First-principles data

According to r²SCAN, Ge on C's site next to interstitial C in C (Fd-3m) (charge -1, Cs symmetry, local vibrational mode: the 2nd highest of 5 found about its light atoms) (remark: the defect has a further local mode, which wasn't calculated) has a proportion of the vibrational mode's kinetic energy localised on the carbon of the defect of 0.54, a fraction of the mode's kinetic energy on one C atom 1.40 Å from the defect C atom of 0.21, a fraction of the mode's kinetic energy on one C atom 1.38 Å from the defect C atom of 0.20, a fraction of the mode's kinetic energy on one C atom 1.32 Å from the defect C atom of 0.04 and an angle between ⟨111⟩ and the displacement of the defect C atom of 11 degrees. According to PBEsol (partly with r2SCAN force constants) + T-matrix, Sb on B's site in zinc-blende BP (F-43m) (charge +1, 1 unpaired electron) (remark: not checked against measurements; leaves out scattering by the defect's spin or reorientation; from a small supercell, whose images affect the defect strongly) has a lowest frequency of resonant phonon scattering, identified from phase shifts, sharp or broad of 2.7 THz. At the RPBE on rescaled r2SCAN geometries level, I trapped at a vacancy of Ti in TiSi2 (Fddd) (I next to 4 Ti and 10 Si, one Si atom moved from its own site to a site of Ti, including the vacancy's formation, I taken from I2 gas, removed Ti referred to the pure element) (remark: not checked against measurements) shows a solution energy E_sol excluding zero-point energy of 6.41 eV and a zero-point-corrected dissolution energy (zero-point term from r²SCAN) of 6.44 eV. At the PBEsol + harmonic transition-state theory on rescaled r2SCAN geometries and vibrations level, sulfur diffusing interstitially in Al (No. 225) (remark: not checked against measurements; the barrier differs much at the rougher settings that chose the path; most of the impurity would be trapped at vacancies, so a measured diffusivity would be lower) shows a log10 diffusivity (m²/s, T = 100 °C) of -11.6, a log10 diffusivity (m²/s, T = 400 °C) of -9.3, a log10 diffusivity (m²/s, T = 800 °C) of -8.2, an activation energy for diffusion from the Arrhenius slope at 400 °C of 0.39 eV and a log10 of the diffusion pre-exponential factor D_0 (m²/s) at 400 °C of -6.3. According to harmonic transition-state theory on r2SCAN+rVV10//rev-vdW-DF2, SiH3CH3* dissociation into SiH2CH3* and H* on the Si-terminated (112) surface of tetragonal MoSi2 with 6.5 preadsorbed Br atoms per nm² (slab cell with a surface area of 1.24 nm²) (remark: the same calculation in rev-vdW-DF2 missed its lab check on clean surfaces' barriers; the surface itself rearranges; the layer rearranges into a higher form than its reference, and a lower one may exist; the layer has a lower arrangement that the search missed) has a log10 of the reverse rate coefficient in s⁻¹ per surface site at 300 °C, for unit coverages of the reacting species of 1.4. According to rev-vdW-DF2, an ordered monolayer of the thiol C4H10S (R-SH → RS* + ½ H2, R = butyl) on bare θ-TaN(0001), ending in Ta (5.38 molecules per nm², 2 per cell) (remark: not checked against measurements) has a substrate workfunction (WF) before SAM deposition of 5.28 eV. According to ωB97X-D3(BJ), the gas-phase protolysis MoHCp(CO)3 + CH3OH → Mo(CH3O)Cp(CO)3 + H2 has a change in entropy from reactants to products at 298 K and 1 bar of -47.1 J/(mol K) and a ZPE correction to ΔH_rxn of -18.7 kJ/mol. At the HISS level, O-site Cl in amorphous In-Zn mixed oxide ([In]:[Zn] = 1:5) (mean over sites, Fermi level at the conduction band minimum, against ½Cl2 and ½O2) (remark: a learned potential made the glass; not checked against measurements; the sites that gave a value needn't be typical; some sites trap no further electrons; some of its traps are shallow in r2SCAN, and may ionise in a larger cell) shows a formation energy in charge state -1 of 3.18 eV. At the PBE0-D3(BJ)//ωB97X-D3(BJ) level, the gas-phase formation of RuCl2F2 and HCl from RuCl3F and HF by protonolysis (remark: the same calculation in ωB97M-V missed its lab check on transition metals' reaction enthalpies; a ground state's spin is unsure) shows a Δ_rH(298 K) of 37.9 kJ/mol. According to HSE06, a titanium substitutional on hafnium (Ti(Hf)) in hafnon (HfSiO4) (q = -1, S = 1/2, near-D2d symmetry) has a net spin magnetization summed over all Hf sites of 0.00 electrons, a net spin magnetization summed over all O sites of 0.07 electrons, a net spin magnetization summed over all Si sites of 0.01 electrons and a net spin magnetization summed over all Ti sites of 0.92 electrons. According to RPBE, diffusion of nitrogen in bulk molybdenum (remark: the same calculation in r2SCAN missed its lab check) has an E(substitutional N) − E(most stable N state there) of 0.87 eV and an energy of the N interstitial relative to the lowest-energy N configuration there of 0.00 eV. According to harmonic transition-state theory on RPBE//rev-vdW-DF2, the reaction Al(N(CH3)2)2(CH3)* → Al(N(CH3)2)(CH3)* + N(CH3)2* on Al-terminated Al3Ti(110) precovered with 8.6 C per nm² (slab cell with a surface area of 1.4 nm²) (remark: the surface itself rearranges; the layer rearranges into a lower form than its reference; the layer has a lower arrangement that the search missed; counts from the reactant's rearranged layer; may include a further rebuilding of the surface) has a base-10 logarithm of the forward reaction rate constant in s⁻¹ at 200 °C of 9.9, a base-10 logarithm of the forward reaction rate constant in s⁻¹ at 300 °C of 10.5, a base-10 logarithm of the forward reaction rate constant in s⁻¹ at 400 °C of 11.0 and a log10 of the reverse rate coefficient in s⁻¹ per surface site at 300 °C, for unit coverages of the reacting species of 5.0. According to PBEsol on rescaled r2SCAN geometries, one P atom captured by the Ta monovacancy in Ta2N (tantalum nitride) (No. 162) (remark: not checked against measurements; the lowest interstitial has a host atom off its site, which may take a high barrier to reach; in the undisturbed crystal it would dissolve less, bind to vacancies more strongly and perhaps move faster) has a log₁₀ c_v for 50% P trapping at 100 °C (c_v in vacancies per host atom) of -33.5, a log₁₀ c_v for 50% P trapping at 400 °C (c_v in vacancies per host atom) of -18.8 and a log₁₀ c_v for 50% P trapping at 800 °C (c_v in vacancies per host atom) of -12.0. At the r2SCAN+rVV10 on r2SCAN geometries level, the recoil ejection of HfF from the surface of hydroxylated monoclinic HfO2(001), with 7.6 bridging OH per nm², then modified (added HF: 5.7 per nm²) (kick along the outward surface normal applied to HfF as a unit, 5 Hf-O and 1 Hf-F surface bonds, Hf 1.93 Å beneath the topmost atom, 1.06 nm² supercell, T = 0 K) (remark: not checked against measurements) shows a ΔE for removal of neutral HfF to infinity (all atoms frozen) of 21.31 eV. At the r2SCAN+rVV10 level, substitutional defect Sc_S in an unsupported 2H-MoS2 sheet one monolayer thick (remark: not checked against measurements) shows a formation energy in the neutral charge state with hcp Sc and α-S as references of 1.72 eV. At the r²SCAN level, the phosphorus–phosphorus complex (P(Te)–P(Te)) in zinc-blende CdTe (No. 216) (charge +2, C1 symmetry, atom: one of the defect's two P, with 1 P and 3 Cd as neighbours) shows a maximum eigenvalue of the atom's 3×3 on-site Hessian block (all other atoms frozen) of 11.4 eV/Å², an on-site IFC (intermediate axis, other atoms fixed) of 10.0 eV/Å² and a minimum principal value of the onsite force-constant tensor Φ_ii (all other atoms clamped) of 7.58 eV/Å². At the RPBE on r2SCAN+rVV10 geometries level, the short-circuited Pd/o-ZrO2/Pd heterostructure (polar Pca2_1 phase, all layers (111)-oriented) (film: 6 cation layers, single domain, electrodes: FCC Pd strained to film, interfaces: abrupt, polarization reference: cubic fluorite) (remark: the same calculation in HSE06 missed its lab check) shows an electron Schottky barrier height with polarization pointing away from the interface of 1.93 eV, an n-type SBH (polarization into the interface) of 1.78 eV, an E_F − E_V at the interface that the polarisation points away from of 1.99 eV and an E_F − E_V at the interface that the polarisation points towards of 2.14 eV. According to r²SCAN, MgF2 (P42/mnm) (rutile-type structure, in tension along [110], other stresses relaxed) (remark: past the first instability in r2SCAN) has an energy relative to the unstrained structure at 10% tensile strain of 53.2 meV per atom, an energy relative to the unstrained structure at 12.5% tensile strain of 76.9 meV per atom, an energy relative to the unstrained structure at 15% tensile strain of 101.8 meV per atom and an energy relative to the unstrained structure at 17.5% tensile strain of 126.8 meV per atom. At the r2SCAN on HSE06 geometries level, the tungsten–aluminum complex (W(Hf)–Al(Zr)) in HfZrO4 (hafnium zirconium oxide) (No. 7) (polar orthorhombic phase, Hf and Zr in alternate (001) planes, charge -2, spin 3/2, about C1 symmetry, nucleus: O with 1 Hf at 2.10 Å, 1 W at 2.10 Å and 1 Zr at 2.11 Å, 2.1 Å from the atom with the most spin) shows a net spin within the atom's Voronoi cell of 0.088 electrons. According to transition-state theory with Eckart tunneling on r2SCAN-D4//ωB97X-D3(BJ), the gas-phase abstraction Al(C2H5)3 + Br → Al(C2H4)(C2H5)2 + HBr (remark: overstated, as the saddle lies below the reactants; the pair may be trapped as a complex) has a log₁₀[k_∞(100 °C)/(cm³ molec⁻¹ s⁻¹)] of -9.5, a log₁₀[k_∞(200 °C)/(cm³ molec⁻¹ s⁻¹)] of -9.5, a log₁₀[k_∞(300 °C)/(cm³ molec⁻¹ s⁻¹)] of -9.6 and a log₁₀[k_∞(400 °C)/(cm³ molec⁻¹ s⁻¹)] of -9.7. According to HISS, Se on O's site in wurtzite ZnO (P63mc) (net spin 0 μB at charge +2 and 1 μB at charge +1) (remark: one vibration describes it poorly; from an extrapolated curve; such barriers missed their lab check, and real ones can be far lower) has a classical electron capture barrier at charge +2 from the configuration coordinate diagram of 0.00 eV, a Marcus barrier for electron capture in charge state +2 of 0.02 eV and a Marcus-theory energy barrier to hole capture, initial charge +1 of 0.26 eV. According to scalar-relativistic CCSD(T), a single gas-phase pair of neutral Re and Os atoms (lowest state found, referenced to the free atoms) (remark: not checked against measurements; lacks spin-orbit coupling, which matters here; less sure, as one determinant describes the pair poorly) has an interaction potential at an internuclear distance of 1.8 Å of -0.117 eV and an interaction potential at an internuclear distance of 2 Å of -2.400 eV. At the r2SCAN+rVV10 on rescaled rev-vdW-DF2 geometries level, the Ir_Rh defect 1.8 Å below the Rh(100) surface (remark: the same calculation in rev-vdW-DF2 missed its lab check on pure metals) shows a substitutional energy of Ir at the Rh site (μ_Ir and μ_Rh from the pure solids) of -0.11 eV and an E_segr from a like site at 3.7 Å depth to this site (negative if exothermic) of -0.04 eV. According to r2SCAN+rVV10, zincblende AlN with 25% Dy cation substitution (stress-free, Al36Dy12N48 SQS supercell, one configuration) (remark: not checked against measurements) has a lattice constant a of 4.581 angstrom. At the r²SCAN level, an O atom (bonded to 1 In and 2 Ga; 2.95 Å from the defect) at an O vacancy (charge +2; the missing O was bonded to 2 In and 1 Ga; nearest metals Ga at 2.3 Å, In at 2.5 Å, Zn at 2.6 Å, In at 2.9 Å and Zn at 3.2 Å) in amorphous InGaZnO4 (cooled at 3 K/ps) (remark: not checked against measurements; a learned potential made the glass; includes a lasting rearrangement of the glass; without the cell's charged background, about 0.2 eV higher per unit of positive charge; with the core hole its sign may differ) shows an initial-state ΔBE(O 1s) vs. the O mean in the defect-free film of 0.56 eV and an O 1s binding energy shift in the initial-state approximation, relative to the same atom without the defect of 0.28 eV. At the rev-vdW-DF2 with HSE06 band edges level, a sodium substitutional on zirconium (Na(Zr)) in ZrSiO4 (No. 141) (Δμ_i = 0 for all elements, relative to the elemental phases) (remark: an unsure finite-size correction; not checked against measurements) shows a defect formation energy at mid-gap of 8.03 eV and a preferred defect charge q with the electron chemical potential at mid-gap of -3 e. According to GGA-PBEsol, the band of the Si-O stretch of OH bonded to Hf and Si (mixed with the torsion of OH bonded to Si; 2 modes per cell) at the reacting site before the step Hf-O-H* + InMe3 → Hf-O-InMe2* + CH4 (earlier: HfCl4 binds at O-H and loses Cl as HCl, then H2O replaces the grafted group's Cl with OH, releasing HCl (three times)) on α-cristobalite SiO2(101) slab bearing 4.9 single silanols (≡Si-OH) per square nanometer of surface (1.6 nm² per periodic cell) (remark: such values missed their lab check in r2SCAN+rVV10) has a harmonic vibrational frequency (intensity-weighted average) of 845 cm-1. According to r²SCAN, the 13 non-hydroxyl O atoms (those within 4 Å of the defect) at interstitial H (charge +1; as a hydroxyl; nearest metals Ga at 2.3 Å, Ga at 2.6 Å, In at 2.7 Å, Ga at 2.8 Å and In at 3.0 Å) in a-In–Ga–Zn–O with cation ratio In:Ga:Zn = 1:2:1 (remark: not checked against measurements; a learned potential made the glass; without the cell's charged background, about 0.2 eV higher per unit of positive charge) has an average defect-induced change in the initial-state O 1s binding energy of the same atoms of 0.26 eV. According to RPBE ΔSCF on r2SCAN+rVV10 geometries, a surface Pt atom (bonded to 9 Pt, and to O of the adsorbate; 0.1 Å above the adsorbate-free surface's top heavy atom) beside intact adsorbed HCOOH on clean Pt(111) surface (θ = 0.94 nm⁻²) has a Pt 4f7/2 binding energy (referenced to the Fermi level, calibrated to one measured line) of 71.02 eV and a platinum 4f7/2 core-electron binding energy shift (ΔCEBE) from the same level in the substrate of -0.05 eV. According to rev-vdW-DF2, the reaction Co(iPr-amd)2* → Co(CH3CH(CH3)NC(CH3)NC(CH3)CH3)(iPr-amd)* + H* on Co/Si-terminated CoSi(100) precovered with 3.8 I per nm² (1.56 nm² cell, iPr-amd: N,N'-diisopropylacetamidinate) (remark: this method missed its lab check on clean surfaces' barriers; the program warned about an electronic state; the search may have missed a lower arrangement of the layer) has a reaction barrier measured from the adsorbed reactant of 0.85 eV. At the HSE06 level, Ga on Ge's site next to N on Ge's site in diamond-cubic Ge (Fd-3m) (at the measured lattice, charge 0, C3v symmetry, local vibrational mode: the 2nd highest of 2) shows a harmonic vibrational frequency (64-site supercell, single k-point) of 412 cm-1. At the BEEF-vdW on rev-vdW-DF2 geometries level, an ordered monolayer of the alcohol C4H10O (R-OH → RO* + H*, R = butyl, H* on a surface anion) on clean rutile TiO2 (110) surface (areal density 2.61 nm⁻², 1-molecule supercell) (remark: not checked against measurements; sensitive to the slab's thickness) shows a reaction energy per molecule relative to the uncoated surface and gas-phase molecules (negative = favorable) of -1.04 eV.